DFT results

1. β1-NiZn (P4/mmm), crystal structure from r2SCAN: LAK ballistic conductance per area (across the (001) plane) 1.05 ×10¹⁵ S/m², ballistic conductance per area (across the (100) plane) 0.659 ×10¹⁵ S/m², ballistic conductance per area (across the (110) plane) 0.575 ×10¹⁵ S/m², ballistic conductance per area (across the (101) plane) 0.776 ×10¹⁵ S/m², ballistic conductance per area (across the (111) plane) 0.721 ×10¹⁵ S/m²
2. BaAu5 (P6/mmm), r2SCAN structure: LAK ballistic conductance per area (across the (0001) plane) 0.706 ×10¹⁵ S/m², ballistic conductance per area (across the (10-10) plane) 0.416 ×10¹⁵ S/m², ballistic conductance per area (across the (11-20) plane) 0.437 ×10¹⁵ S/m², ballistic conductance per area (across the (10-11) plane) 0.625 ×10¹⁵ S/m²
3. ZrCuSi2 (P4/nmm), crystal structure from r2SCAN: PBEsol ballistic conductance per area (across the (001) plane) 0.370 ×10¹⁵ S/m², ballistic conductance per area (across the (100) plane) 0.537 ×10¹⁵ S/m², ballistic conductance per area (across the (110) plane) 0.491 ×10¹⁵ S/m², ballistic conductance per area (across the (101) plane) 0.527 ×10¹⁵ S/m², ballistic conductance per area (across the (111) plane) 0.491 ×10¹⁵ S/m²
4. CaCo2Si2 (I4/mmm): RPBE (remark: not checked against measurements) ballistic conductance per area (across the (001) plane) 0.538 ×10¹⁵ S/m², ballistic conductance per area (across the (100) plane) 0.443 ×10¹⁵ S/m², ballistic conductance per area (across the (110) plane) 0.440 ×10¹⁵ S/m², ballistic conductance per area (across the (101) plane) 0.464 ×10¹⁵ S/m², ballistic conductance per area (across the (111) plane) 0.447 ×10¹⁵ S/m², ballistic conductance per area (mean over all planes) 0.477 ×10¹⁵ S/m²
5. Sc5Pd4Si6 (Immm), r2SCAN-optimized geometry with lattice parameters a < b < c: r²SCAN + spin-orbit coupling ballistic conductance per area (across the (111) plane) 0.249 ×10¹⁵ S/m²
6. TiPtSi (Pnma), r2SCAN-optimized geometry with lattice parameters b < a < c: PBEsol ballistic conductance per area (across the (111) plane) 0.0970 ×10¹⁵ S/m²
7. CrB-type HfAl: LAK (remark: not checked against measurements) ballistic conductance per area (across the (111) plane) 0.733 ×10¹⁵ S/m², ballistic conductance per area (mean over all planes) 0.600 ×10¹⁵ S/m²
8. ScNiSn (Pnma), r2SCAN structure, axes b < a < c: r²SCAN + spin-orbit coupling ballistic conductance per area (across the (001) plane) 0.312 ×10¹⁵ S/m², ballistic conductance per area (across the (100) plane) 0.413 ×10¹⁵ S/m², ballistic conductance per area (across the (010) plane) 0.504 ×10¹⁵ S/m², ballistic conductance per area (across the (110) plane) 0.478 ×10¹⁵ S/m², ballistic conductance per area (across the (101) plane) 0.383 ×10¹⁵ S/m², ballistic conductance per area (across the (011) plane) 0.467 ×10¹⁵ S/m²